Calculated properties

## O at the Σ3 (111)[1-10] symmetric tilt grain boundary in bcc Mo, interstitial segregant, 1.45 atoms/nm² of boundary
r2SCAN results
shortest O-Mo distance: 2.12 Å
Bader charge of the O solute: -1.25 e
expansion normal to the boundary, relative to the clean one: 0.08 Å